Computed values

junction between In<sub>0.3125</sub>Ga<sub>0.6875</sub>Sb and In<sub>0.1875</sub>Al<sub>0.8125</sub>Sb on a (001) GaSb substrate
functional: HSE06 with spin–orbit coupling
electron barrier from the first layer into the second layer: 0.552 eV
hole barrier from the first layer into the second layer: 0.404 eV
theoretical E<sub>g</sub>(first layer): 0.351 eV
theoretical E<sub>g</sub>(second layer): 1.31 eV

Ge (110) with a RhGe overlayer
functional: r²SCAN
interfacial energy: 0.964 J m-2

perovskite LaRhO<sub>3</sub> (100)/SiC (110) [F-43m] junction
functional: r²SCAN+rVV10 with HSE06 band edges
hole barrier from the film into the substrate: -0.435 eV
electron barrier from the substrate into the film: -0.512 eV

GaSb/In0.6875Ga0.3125As on GaSb(001)
functional: HSE06 with spin–orbit coupling
electron barrier from the first layer into the second layer: -0.865 eV
hole barrier from the first layer into the second layer: 0.438 eV
theoretical E<sub>g</sub>(first layer): 0.589 eV
theoretical E<sub>g</sub>(second layer): 0.163 eV

rutile IrO<sub>2</sub> (100) deposited on hexagonal AlN (11-20), lattice match 2
functional: r²SCAN+rVV10 with HSE06 band edges
remark: this method failed a lab check: a barrier's change between two metals on one substrate
Schottky barrier height for electrons: 3.56 eV
Schottky barrier height for holes: 2.08 eV

junction between Si<sub>0.75</sub>Ge<sub>0.25</sub> and Si<sub>0.875</sub>Ge<sub>0.09375</sub>Sn<sub>0.03125</sub> on a (001) Si<sub>0.75</sub>Ge<sub>0.25</sub> substrate
functional: HSE06 with spin–orbit coupling
electron barrier from the first layer into the second layer: -0.0486 eV
hole barrier from the first layer into the second layer: 0.0340 eV
theoretical E<sub>g</sub>(first layer): 1.02 eV
theoretical E<sub>g</sub>(second layer): 1.01 eV

cubic ScN (100)/cubic Si (100) junction, lattice match 3
functional: r²SCAN+rVV10 with HSE06 band edges
hole barrier from the film into the substrate: -0.240 eV
electron barrier from the substrate into the film: -0.432 eV

cubic CeO<sub>2</sub> (111) on rhombohedral CdCl<sub>2</sub> (0001)
functional: r²SCAN+rVV10
work of separation: 0.381 J m-2
shortest interatomic distance across the interface: 3.27 Å
interface dipole potential: 0.505 eV

Fm-3m Pt(100) on I4/mmm Sr3Ti2O7(001)
functional: r²SCAN+rVV10
shortest interatomic distance across the interface: 2.15 Å
interface dipole potential: 3.92 eV

junction between Hg<sub>0.25</sub>Mg<sub>0.75</sub>S<sub>0.875</sub>Se<sub>0.125</sub> and In<sub>0.375</sub>Ga<sub>0.625</sub>P<sub>0.375</sub>Sb<sub>0.625</sub> on a (110) InP substrate
functional: HSE06 with spin–orbit coupling
remark: this method failed a lab check: barrier for electrons
electron barrier from the first layer into the second layer: 0.0513 eV

orthorhombic AlGaN<sub>2</sub> (010) [wurtzite (10-10)]/tetragonal SnO<sub>2</sub> (110) junction
functional: r²SCAN+rVV10 with HSE06 band edges
hole barrier from the film into the substrate: 1.26 eV
electron barrier from the substrate into the film: 2.79 eV

CsCl-type HoHg (100) on cubic TiN (100)
functional: r²SCAN+rVV10
work of separation: 1.98 J m-2
shortest interatomic distance across the interface: 2.33 Å
interfacial contact potential: 0.493 eV

fcc Ag (100) on rock-salt KH (100)
functional: r²SCAN+rVV10
shortest interatomic distance across the interface: 1.99 Å
interface dipole potential: 3.75 eV

F-43m LiZnP(110) on P-4m2 AlInP2(100) [zincblende (110)]
functional: r²SCAN+rVV10 with HSE06 band edges
hole barrier from the film into the substrate: 0.550 eV
electron barrier from the substrate into the film: 0.215 eV

bcc Mo (100) on palmierite-type Ba<sub>3</sub>V<sub>2</sub>O<sub>8</sub> (01-12)
functional: r²SCAN+rVV10
shortest interatomic distance across the interface: 1.99 Å
interface dipole potential: 1.48 eV

orthorhombic CuTe (001) on orthorhombic Ca<sub>3</sub>VN<sub>3</sub> (001)
functional: r²SCAN+rVV10
shortest interatomic distance across the interface: 2.70 Å
interface dipole potential: 2.01 eV